When the 10 O atoms (those within 4 Å of the defect) at an O vacancy (charge +2; the missing O was bonded to 1 Ga and 2 Zn; nearest metals Zn at 2.2 Å, Ga at 2.3 Å, Zn at 2.5 Å, Zn at 3.1 Å and Ga at 3.7 Å) in reduced-density amorphous InGaZnO₄ (ρ = 5.53 g cm⁻³) is calculated with r²SCAN (remark: not checked against measurements; a learned potential made the glass; without the cell's charged background, about 0.2 eV higher per unit of positive charge), the mean initial-state O 1s binding-energy shift (relative to the same atoms without the defect) is 0.32 eV.